formula & symmetry & case & method & remark & result \\
\hline
CaMgGe4O10 & Pmc21 & - & rigid-ion Morse (force field) & - & V/N 10.7 Å3/atom \\
Ti$_{5}$Ge & C2/m & Sc dopant on a Ti site (Sc$_{\mathrm{Ti}}$) (site 1 of 3), on 1 of 30 sublattice sites & r2SCAN+SOC & doubtful: it includes the strain energy of another functional's geometry & substitution energy 0.17 eV \\
PtRb$_{2}$H$_{6}$ & Fm-3m & - & rVV10 & doubtful: it includes the strain energy of another functional's geometry & heat of formation -0.40 eV atom⁻¹ \\
CaCu2Al & R-3m & - & PET-OMat-S (machine-learned potential) & - & incompressibility 56 GPa \\
Mg2ZnS2Se & Cmc21 & Bi substituting for Zn, 1 in 8 & rMS-RPBEl & - & calculated maximum bandgap in the neighbourhood of the Fermi energy 1.661 eV; calculated E$_{LUMO}$ − E$_{HOMO}$ 0.527 eV \\
Ti$_2$RuCoSi$_2$ (100) surface & Pmn2$_1$ & 7.6 Å film & BEEF-vdW & - & E$_{vac}$ − E$_{F}$ 4.59 eV \\
Nb4Co3Rh & Fmm2 & - & r²SCAN & - & mean Co–neighbor distance (12 nearest neighbors) 2.727 Å \\
InKGe$_{2}$O$_{6}$ & C2/c & (001) face, 8.2 Å thick film & HISS & - & calculated E$_{g}$ 3.14 eV \\
Si2GeSn & R-3m & In substituting for Si (next to 1 Si and 3 Sn), 1 in 16 & DFT-LDA & - & electronic DOS in a window of about ±0.4 eV centered on the Fermi energy 0.109 states/eV per atom \\
ScTeSe & Cmcm & - & SOGGA & - & electronic DOS in a window of about ±0.2 eV centered on the Fermi energy 0.293 states/eV per atom \\
AlCo$_{4}$Ti$_{5}$ & P4/mmm & (101) face, 8.5 Å thick film & r²SCAN & doubtful & electronic DOS in a window of about ±0.2 eV centered on the Fermi energy 0.636 states/eV per atom; electron spin polarization in an energy window around E$_{F}$ 29.26 %; largest on-site spin moment 1.440 μB \\
Pd$_{4}$Zr$_{3}$Ge$_{2}$Si$_{2}$ & C2/m & neutral Zr vacancy (V$_{\mathrm{Zr}}$) (6-fold site), 33-atom simulation cell, with respect to the elemental phases & HSE & doubtful: it includes the strain energy of another functional's geometry & formation energy 3.13 eV \\
Co$_{3}$Ir$_{5}$ & Cmmm & - & r²SCAN & - & electronic DOS in a window of about ±0.4 eV centered on the Fermi energy 1.098 states/eV per atom; electron spin polarization in an energy window around E$_{F}$ -16.31 %; largest on-site spin moment 1.990 μB \\
Fr3K2AgSb2 & R-3m & Sn substituting for Sb, 1 in 8 & GGA-PBEsol & - & substitution energy 1.37 eV \\
Mg2CdZnTe4 & R3m & (11-20) surface, 6.7 Å film & r²SCAN & - & calculated E$_{g}$ 2.36 eV \\
Al8C3N4 & R-3m & As substituting for Al (next to 1 N), 1 in 24 & HSE & - & electronic DOS in a window of about ±0.4 eV centered on the Fermi energy 0.105 states/eV per atom \\
PtNiCu2Al6 & Cm & - & r²SCAN & - & length of lattice vector a 12.23 Å; b-axis lattice constant 4.138 Å; c-axis lattice parameter 7.180 Å \\
Ga2TaSbO8 & Cmmm & neutral O vacancy (next to 1 Ga, 1 Sb and 1 Ta), 24-atom cell & r²SCAN & - & mean radial shift ⟨Δr⟩ of the defect's first neighbours (negative if inward) -0.009 Å; maximum change in position of a host atom 0.446 Å \\
TiNb$_{2}$Ta$_{2}$C$_{5}$ & R3m & neutral C vacancy (V$_{\mathrm{C}}$) (next to 3 Nb and 3 Ti), 40-site supercell & HSE & - & electronic DOS in a window of about ±0.4 eV centered on the Fermi energy 0.283 states/eV per atom \\
Au$_{4}$Li$_{3}$NaBr$_{8}$ & R-3m & - & r²SCAN & doubtful & harmonic mean of the directional hole effective masses 1.486 m_e \\
NbCrBa$_{2}$O$_{6}$ & Fm-3m & Sc dopant on a Cr site (Sc$_{\mathrm{Cr}}$), on 1 of 4 sublattice sites & r²SCAN & not the ground state & length of lattice vector a 8.102 Å; ⟨d⟩ from the doped site to its 6 NNs 2.082 Å; relative change in volume per atom 1.819 % \\
Ag$_{3}$Pt & - & (010)-cut slab, approximately 8 Å thick, {110} in cubic notation, with gold replacing the outermost silver & DFT-LDA & - & calculated E$_{g}$ 0.00 eV \\
Zr2Zn2GaAl & P-6m2 & - & r²SCAN & - & electronic DOS in a window of about ±0.2 eV centered on the Fermi energy 0.345 states/eV per atom \\
AgAuPd & - & (100)-cut slab, around 9 Å in thickness, indices relative to the ordered structure's axes & TASK & - & electronic DOS in a window of about ±0.2 eV centered on the Fermi energy 0.307 states/eV per atom \\
Pd$_{2}$Co & I4/mmm & (001) face, 5.5 Å thick film & r2SCAN+rVV10 & doubtful: it includes the strain energy of another functional's geometry & E$_{surf}$ 1.74 J/m2 \\
TaW6Al & P4/mmm & Zn substituting for Al, 1 in 4 & MACE-MPA-0 (machine-learned potential) & - & substitution energy 0.75 eV \\
Sc2Pt2Ga3Al & Cm & (010) surface, 6.3 Å film & r2SCAN+SOC & - & E$_{vac}$ − E$_{F}$ 4.38 eV \\
FeSrO$_{6}$I & P312 & (11-20) face, 7.8 Å thick film & HSE & not the ground state; doubtful: two programs disagree under PBEsol & E$_{surf}$ 1.39 J/m2 \\
CoFe$_{3}$N$_{4}$ & P-43m & - & r²SCAN & - & density ρ 6.291 g/cm³; ⟨d$_{NN}$⟩ 1.818 Å; length of lattice vector a 4.209 Å; mean Co–neighbor distance (4 nearest neighbors) 1.849 Å; mean Fe–neighbor distance (4 nearest neighbors) 1.814 Å \\
AuPd$_{2}$Fe & P4/mmm & - & BLYP & - & magnetization M 0.90 μB/atom \\
Ti$_{2}$WNbO$_{8}$ & Cmm2 & - & r²SCAN & - & length of lattice vector a 6.667 Å; b-axis lattice constant 6.735 Å; c-axis lattice parameter 5.884 Å \\
SnMg$_{3}$SrN$_{4}$ & Cm & - & MS0 & - & calculated maximum bandgap in the neighbourhood of the Fermi energy 1.329 eV; calculated E$_{LUMO}$ − E$_{HOMO}$ 1.329 eV \\